Simulation summary

Zn6In5GaAs6Te6 (Pmm2) / r2SCAN+rVV10 / density: 5.64 g/cm³ / energy above competing phases: 13 meV/atom / cohesive energy: 2.93 eV/atom
KAl5Sb4Te2 (I-4m2) / r2SCAN+rVV10 / density: 4.15 g/cm³ / energy above competing phases: 24 meV/atom / cohesive energy: 3.44 eV/atom
RbReF6 (R-3) / r2SCAN / density: 5.01 g/cm³ / energy above competing phases: -52 meV/atom / cohesive energy: 4.34 eV/atom
Na6Ga3Al3Te4O24 (I-43d) / r2SCAN / density: 4.74 g/cm³ / energy above competing phases: 0 meV/atom / cohesive energy: 4.55 eV/atom
Sr2RhTaO6 (P21/c) / r2SCAN / density: 7.36 g/cm³ / energy above competing phases: -33 meV/atom / cohesive energy: 6.13 eV/atom
SnSO4 (Pnma) / r2SCAN / density: 4.01 g/cm³ / energy above competing phases: 39 meV/atom / cohesive energy: 4.36 eV/atom; vs experiment: density = 4.15 g/cm³ (orthorhombic, 298 K)
AgIn2AsSe2 (I-4m2) / r2SCAN+rVV10 / density: 5.68 g/cm³ / energy above competing phases: 15 meV/atom / cohesive energy: 3.26 eV/atom
η-carbide W3Co3C / r2SCAN / density: 14.67 g/cm³ / energy above competing phases: 96 meV/atom / cohesive energy: 6.48 eV/atom / states at Fermi level: 0.74 per eV per atom
Ba3Hf2O7 (I4/mmm) / r2SCAN+rVV10 / density: 7.78 g/cm³ / energy above competing phases: -1 meV/atom / cohesive energy: 6.92 eV/atom
GeS (I41/acd) / r2SCAN+rVV10 / density: 3.21 g/cm³ / energy above competing phases: 72 meV/atom / cohesive energy: 3.80 eV/atom; vs experiment: GeS (Pnma): cohesive energy = 715 kJ/mol (heats of formation); GeS (amorphous): density = 3.31 g/cm³ (red-brown form, specific gravity)
In3SbSe3 (Pm) / r2SCAN+rVV10 / density: 5.30 g/cm³ / energy above competing phases: 16 meV/atom / cohesive energy: 3.24 eV/atom
NaCaLa4Pt6As6 (P-3m1) / r2SCAN / density: 9.29 g/cm³ / energy above competing phases: 26 meV/atom / cohesive energy: 5.15 eV/atom / states at Fermi level: 0.26 per eV per atom
Te3SO12 (P-1) / r2SCAN / density: 5.06 g/cm³ / energy above competing phases: 29 meV/atom / cohesive energy: 3.71 eV/atom
Bi30MoSbSe40S8 (P1) / r2SCAN+rVV10 / density: 6.95 g/cm³ / energy above competing phases: 106 meV/atom / cohesive energy: 3.07 eV/atom / states at Fermi level: 0.03 per eV per atom
La2HgO2 (I4/mmm) / r2SCAN / density: 7.60 g/cm³ / energy above competing phases: -15 meV/atom / cohesive energy: 5.47 eV/atom / states at Fermi level: 0.59 per eV per atom
Cs2C2O4 (Pbam) / r2SCAN+rVV10 / density: 4.06 g/cm³ / cohesive energy: 5.26 eV/atom